Computed values

Pd at the Σ27 (115)[1-10] symmetric tilt grain boundary in fcc Cu, substituting for Cu 0.3 Å from the boundary plane, one solute atom per 1.00 nm² / r²SCAN (remark: this method missed its lab check) / E<sub>seg</sub> relative to a substitutional site in bulk Cu (negative if bound): -0.02 eV